DFT results

When delafossite PdCoO2 (R-3m) (-0.5% uniaxial strain along [11-20]) is calculated with PBEsol (remark: doubtful), the near-Fermi-level density of states (DOS, window half-width ≈ 0.2 eV) is 0.176 states/eV per atom.
We ran LDA on Si4C3Ge (Pm) (+2% biaxial strain in the (001) plane) and found that its near-Fermi-level density of states (DOS, window half-width ≈ 0.2 eV) is 0.117 states/eV per atom.
When RuSn2 (I4/mcm) is calculated with SCAN, the near-Fermi-level density of states (DOS, window half-width ≈ 0.2 eV) is 0.597 states/eV per atom.
When WTiSe3Te (P3m1) is calculated with vdW-DF, the near-Fermi-level density of states (DOS, window half-width ≈ 0.2 eV) is 0.299 states/eV per atom.
We ran PBEsol on Mg3CuO4 (C2/m) and found that its near-Fermi-level density of states (DOS, window half-width ≈ 0.2 eV) is 0.403 states/eV per atom, its spin polarization near E_F is -99.68 % and its maximum spin magnetic moment on a single atom is 0.593 μ_B.
We ran revPBE on Sb2Al2P3As (Amm2) and found that its near-Fermi-level density of states (DOS, window half-width ≈ 0.2 eV) is 0.372 states/eV per atom.
We ran PBEsol on KLaSnNbO6 (F-43m) (at 2.5 GPa) and found that its near-Fermi-level density of states (DOS, window half-width ≈ 0.2 eV) is 0.638 states/eV per atom.
We ran PBE on ScTaAl2 (Pmn21) and found that its near-Fermi-level density of states (DOS, window half-width ≈ 0.2 eV) is 0.625 states/eV per atom.
When PtCu5Al2 (R-3m) (at 6 GPa) is calculated with BLYP, the near-Fermi-level density of states (DOS, window half-width ≈ 0.2 eV) is 0.251 states/eV per atom.
When GaAlAs2 (P-3m1) is calculated with LDA+SOC, the near-Fermi-level density of states (DOS, window half-width ≈ 0.2 eV) is 0.378 states/eV per atom and the Fermi-surface average of v_F is 7.083 10⁵ m/s.
When SrPbZrRuO6 (Pmmm) is calculated with r2SCAN, the near-Fermi-level density of states (DOS, window half-width ≈ 0.2 eV) is 0.461 states/eV per atom.
When MoGeSi (Cmmm) (+2.4% uniaxial strain along [001]) is calculated with optB88-vdW (remark: doubtful), the near-Fermi-level density of states (DOS, window half-width ≈ 0.2 eV) is 0.139 states/eV per atom.